Simulation summary

triclinic V<sub>2</sub>O<sub>3</sub> (vanadium oxide) [No. 2] / r2SCAN+U shifted to the HSE06 gap / computed absorption onset relative to the band gap: 0.10 eV / direct optical absorption onset E<sub>onset</sub> at 10 μm⁻¹: 3.11 eV / α<sub>dir</sub>(589 nm): 0.00 per μm / ideal solar cell efficiency for a 0.5 μm thick absorber with direct absorption only: 9.9 %
monoclinic TlTaBr<sub>6</sub> (thallium tantalum bromide) [No. 15] / r2SCAN+rVV10 shifted to the HSE06 gap / computed absorption onset relative to the band gap: 0.18 eV / direct optical absorption onset E<sub>onset</sub> at 10 μm⁻¹: 2.89 eV / α<sub>dir</sub>(589 nm): 0.00 per μm / ideal solar cell efficiency for a 0.5 μm thick absorber with direct absorption only: 9.3 %
trigonal LiCu<sub>5</sub>Br<sub>6</sub> (lithium copper bromide) [No. 156] / r2SCAN+rVV10 shifted to the HSE06 gap / computed absorption onset relative to the band gap: 0.23 eV / direct optical absorption onset E<sub>onset</sub> at 10 μm⁻¹: 4.74 eV / α<sub>dir</sub>(589 nm): 0.00 per μm / ideal solar cell efficiency for a 0.5 μm thick absorber with direct absorption only: 5.4 %
BaCu2S2 [I4/mmm] / r2SCAN shifted to the HSE06 gap / computed absorption onset relative to the band gap: 0.00 eV / direct optical absorption onset E<sub>onset</sub> at 10 μm⁻¹: 2.66 eV / α<sub>dir</sub>(589 nm): 4.0 per μm / ideal solar cell efficiency for a 0.5 μm thick absorber with direct absorption only: 32.1 %
monoclinic Tl<sub>2</sub>USnTe<sub>4</sub> (thallium uranium tin telluride) [No. 10] / r2SCAN+rVV10 shifted to the HSE06 gap / computed absorption onset relative to the band gap: 0.55 eV / direct optical absorption onset E<sub>onset</sub> at 10 μm⁻¹: 2.02 eV / α<sub>dir</sub>(589 nm): 17 per μm / ideal solar cell efficiency for a 0.5 μm thick absorber with direct absorption only: 16.5 %
monoclinic Sr<sub>2</sub>LuWO<sub>6</sub> (strontium lutetium tungsten oxide) [No. 12] / r2SCAN+U shifted to the HSE06 gap / computed absorption onset relative to the band gap: 1.60 eV / direct optical absorption onset E<sub>onset</sub> at 10 μm⁻¹: 2.89 eV / α<sub>dir</sub>(589 nm): 0.27 per μm / ideal solar cell efficiency for a 0.5 μm thick absorber with direct absorption only: 7.4 %
monoclinic CuKBr<sub>2</sub>F [No. 11] / r2SCAN+rVV10 shifted to the HSE06 gap / computed absorption onset relative to the band gap: 0.03 eV / direct optical absorption onset E<sub>onset</sub> at 10 μm⁻¹: 2.52 eV / α<sub>dir</sub>(589 nm): 0.00 per μm / ideal solar cell efficiency for a 0.5 μm thick absorber with direct absorption only: 17.9 %
rhombohedral La<sub>2</sub>GeAt<sub>2</sub> [No. 166] / r2SCAN+rVV10 shifted to the HSE06 gap / computed absorption onset relative to the band gap: 0.07 eV / direct optical absorption onset E<sub>onset</sub> at 10 μm⁻¹: 0.80 eV / α<sub>dir</sub>(589 nm): 20 per μm / ideal solar cell efficiency for a 0.5 μm thick absorber with direct absorption only: 21.1 %
orthorhombic Na<sub>5</sub>BiTe<sub>4</sub> (sodium bismuth telluride) [No. 71] / r2SCAN+rVV10 shifted to the HSE06 gap / computed absorption onset relative to the band gap: 0.53 eV / direct optical absorption onset E<sub>onset</sub> at 10 μm⁻¹: 2.41 eV / α<sub>dir</sub>(589 nm): 3.3 per μm / ideal solar cell efficiency for a 0.5 μm thick absorber with direct absorption only: 15.5 %
TlTaOBr4 [C2] / r2SCAN+rVV10 shifted to the HSE06 gap / computed absorption onset relative to the band gap: 0.44 eV / direct optical absorption onset E<sub>onset</sub> at 10 μm⁻¹: 3.01 eV / α<sub>dir</sub>(589 nm): 0.00 per μm / ideal solar cell efficiency for a 0.5 μm thick absorber with direct absorption only: 8.4 %
orthorhombic NaPdAuO<sub>4</sub> (sodium palladium gold oxide) [No. 74] / r2SCAN shifted to the HSE06 gap / computed absorption onset relative to the band gap: 0.12 eV / direct optical absorption onset E<sub>onset</sub> at 10 μm⁻¹: 2.42 eV / α<sub>dir</sub>(589 nm): 3.5 per μm / ideal solar cell efficiency for a 0.5 μm thick absorber with direct absorption only: 29.1 %
monoclinic Ni<sub>3</sub>Li<sub>3</sub>O<sub>3</sub>F<sub>5</sub> [No. 8] / r2SCAN+U shifted to the HSE06 gap / computed absorption onset relative to the band gap: 0.52 eV / direct optical absorption onset E<sub>onset</sub> at 10 μm⁻¹: 2.42 eV / α<sub>dir</sub>(589 nm): 0.00 per μm / ideal solar cell efficiency for a 0.5 μm thick absorber with direct absorption only: 12.5 %
tetragonal Cu<sub>2</sub>YBa<sub>2</sub>TlO<sub>7</sub> [No. 123] / r2SCAN shifted to the HSE06 gap / computed absorption onset relative to the band gap: 0.18 eV / direct optical absorption onset E<sub>onset</sub> at 10 μm⁻¹: 3.01 eV / α<sub>dir</sub>(589 nm): 0.00 per μm / ideal solar cell efficiency for a 0.5 μm thick absorber with direct absorption only: 8.7 %
triclinic TlFe<sub>2</sub>AuBr<sub>8</sub> (thallium iron gold bromide) [No. 2] / r2SCAN+U+rVV10 shifted to the HSE06 gap / computed absorption onset relative to the band gap: 0.04 eV / direct optical absorption onset E<sub>onset</sub> at 10 μm⁻¹: 2.74 eV / α<sub>dir</sub>(589 nm): 0.00 per μm / ideal solar cell efficiency for a 0.5 μm thick absorber with direct absorption only: 11.3 %
monoclinic Sr<sub>6</sub>Te<sub>3</sub>SeS<sub>2</sub> [No. 12] / r2SCAN+rVV10 shifted to the HSE06 gap / computed absorption onset relative to the band gap: 0.67 eV / direct optical absorption onset E<sub>onset</sub> at 10 μm⁻¹: 3.48 eV / α<sub>dir</sub>(589 nm): 0.00 per μm / ideal solar cell efficiency for a 0.5 μm thick absorber with direct absorption only: 2.5 %
triclinic Li<sub>2</sub>BiS<sub>3</sub> (lithium bismuth sulfide) [No. 2] / r2SCAN shifted to the HSE06 gap / computed absorption onset relative to the band gap: 0.17 eV / direct optical absorption onset E<sub>onset</sub> at 10 μm⁻¹: 2.74 eV / α<sub>dir</sub>(589 nm): 0.00 per μm / ideal solar cell efficiency for a 0.5 μm thick absorber with direct absorption only: 17.0 %